Computed values

At the DFT-PBEsol level, a (010) film of Fe5Ni (about 15 Å thick ({110} on the underlying cubic axes), with Ru for the outermost Fe) (remark: doubtful) shows an electron work function of 4.84 eV.
According to MS0, the (11-20) rhombohedral AlAg6 surface in No. 148 (thickness t = 3.8 Å) has an electron work function of 4.35 eV.
According to DFT-PBEsol, the (11-20) rhombohedral Zr2B surface in No. 160 (thickness t = 4.8 Å) (remark: doubtful: the cells may differ in a second way, such as a distortion that only some of them made, so their differences needn't come from the stated change) has an electron work function of 3.29 eV.
According to BEEF-vdW, a (110) film of YScIrZn (about 10 Å thick, with Zr for the outermost Sc) has an electron work function of 3.57 eV.
According to r²SCAN+D3(BJ), Te-site Cl (ClTe) (3-fold site) in a sheet of arsenic telluride (As2Te3) (Cl doping level: 8.33%) (remark: doubtful) has an electron work function of 4.36 eV.
According to DFT-PBEsol, the (100) tetragonal Mn2ErGe2 surface in No. 139 (thickness t = 7.8 Å) has an electron work function of 4.05 eV.
According to r²SCAN+SOC, the (110) tetragonal Ag2MgBa3 surface in No. 123 (thickness t = 11.4 Å) has an electron work function of 2.33 eV.
At the vdW-DF-cx level, a thin (110)-oriented layer of AgFeZr4 (≈9 Å thick, Zr → Hf substitution at the outermost Zr sites) shows an electron work function of 2.79 eV.
At the DFT-HSE06 level, the (101) tetragonal ScSrAs surface in No. 129 (thickness t = 11.6 Å) shows an electron work function of 3.34 eV.
At the r²SCAN+rVV10 level, the (11-20) hexagonal ZnV4GeC2 surface in No. 187 (thickness t = 4.4 Å) shows an electron work function of 4.11 eV.
According to DFT-r2SCAN, a nanosheet of TaZrHfSe6 has an electron work function of 5.06 eV.
At the DFT (LDA) level, the (10-10) rhombohedral YKTe2 surface in No. 166 (thickness t = 10.2 Å) shows an electron work function of 3.59 eV.